Calculated properties

Task: estimate the PBEsol on r2SCAN+rVV10 geometries result for (Mg + Sb)-doped rutile TiO2 (12-f.u. cell, Ti sites substituted with 4 Mg and 8 Sb) (most favorable arrangement found, cell and ions relaxed, space group P42/mnm, axes referred to ideal rutile, a ≤ b) (remark: not checked against measurements).
Answer: average antimony Born charge along a 4.79 e, mean Sb BEC along b 4.79 e, average Born effective charge of Sb along the c axis 5.11 e, average magnesium Born charge along a 2.13 e, mean Mg BEC along b 2.13 e and average Born effective charge of Mg along the c axis 2.33 e